Simulation summary

| Crystal | Symmetry | Case | Theory | Remark | Electron work function [eV] |
|---|---|---|---|---|---|
| Al$_2$Cu$_3$Ti(10$\bar{1}$0) | P6$_3$/mmc, #194 | 3.5 Å thick film | LDA | - | 4.45 |
| Ru4Pt3 | I4/mmm | (110) surface, 5.7 Å film | HSE06 | - | 5.09 |
| Rh2Pd | I4/mmm | (100) surface, 6.7 Å film | SOGGA | - | 4.68 |
| Al$_4$NiIrRu$_4$(110) | P4mm, #99 | 8.3 Å thick film | HSE06 | - | 4.93 |
| In$_2$PdCa | - | film with its surfaces parallel to the (001) planes, approx. thickness 8 Å, Cd instead of the outermost In | PBEsol | - | 3.92 |
| Heusler InNi$_2$Mg(110) | - | 4.3 Å thick film | LDA | - | 3.73 |
| Co | - | film with its surfaces parallel to the (0001) planes, approx. thickness 15 Å, Cu instead of the outermost Co | HSE06 | - | 4.63 |
| Ru$_5$Cr$_8$ | - | film with its surfaces parallel to the (10$\bar{1}$1) planes, approx. thickness 8 Å, Ta instead of the outermost Cr | LDA | - | 4.52 |
| RuO$_3$(11$\bar{2}$0) | P6$_3$22, #182 | 11.8 Å thick film | HSE12 | - | 7.24 |
| Ti$_2$C | - | film with its surfaces parallel to the (100) planes, film thickness ~10 Å | rMS-RPBEl | - | 2.40 |
| Rh$_5$W(10$\bar{1}$0) | P$\bar{6}$2m, #189 | 12.2 Å thick film | r²SCAN | - | 4.40 |
| MgCaBa$_6$(100) | I4/mmm, #139 | 12.7 Å thick film | PBEsol | - | 2.50 |
| Mg2Ga | P-62m | (10-10) surface, 6.7 Å film | LDA | - | 4.09 |
| Ti3Co2Ga3 | P-62m | (10-10) surface, 17.1 Å film | HSE06 | - | 4.07 |
| RuBa$_2$O$_2$Se$_2$(010) | C2/m, #12 | 6.0 Å thick film | HSE06 | doubtful | 3.07 |
| Cd$_2$Th(11$\bar{2}$0) | P6/mmm, #191 | 10.0 Å thick film | HSE06 | - | 3.94 |
| RbCrI3 | C2/m | (100) surface, 6.8 Å film | PBEsol | - | 3.57 |
| LaPd2GeSb | P4/nmm | (110) surface, 6.7 Å film | r²SCAN | - | 4.04 |
| Ru2NiGeSi2 | P4/mmm | (110) surface, 8.4 Å film | r²SCAN | - | 4.83 |
| BiSnAu(11$\bar{2}$0) | P3m1, #156 | 8.4 Å thick film | r²SCAN | - | 4.31 |
| Pt$_2$Co(001) | Cmcm, #63 | 7.6 Å thick film | optPBE-vdW | - | 5.50 |
| GaNi$_4$Ta(100) | C2/m, #12 | 4.2 Å thick film | PBEsol | - | 4.71 |
| RhNb$_2$S$_6$ | C2/m, #12 | 2D slab, N = 2 layers | r2SCAN+D3(BJ) | doubtful | 6.13 |
| Ti2PtNi2 | - | (100) film, about 10 Å thick (on the ordered crystal's own axes), with Fe for the outermost Ni | PBEsol | - | 4.02 |
| AuYO$_2$(10$\bar{1}$0) | R$\bar{3}$m, #166 | 10.2 Å thick film | r²SCAN | - | 4.59 |
| Ru$_2$WSi | - | film with its surfaces parallel to the (110) planes, around 8 Å in thickness, indices relative to the ordered structure's axes | PBEsol | - | 4.76 |
| SnAg$_4$Pd(010) | C2/m, #12 | 8.5 Å thick film | HSE12s | - | 4.42 |
| Mo$_4$W$_3$Nb$_4$(110) | C2/m, #12 | 8.9 Å thick film | HSE06 | - | 4.25 |
| CrW | - | film with its surfaces parallel to the (001) planes, ~13 Å thick ({110} of the parent cubic lattice), outermost Cr replaced by Ti | HSE06 | - | 5.11 |
| GaZnPdRu(110) | F$\bar{4}$3m, #216 | 4.2 Å thick film | PBEsol | - | 4.75 |
| WTaO$_4$ | Cm, #8 | 2D slab, 1L nanosheet | v2-sregTM | - | 7.25 |
| MoTa$_3$(110) | Fm$\bar{3}$m, #225 | 9.2 Å thick film | vdW-DF3-opt2 | - | 4.86 |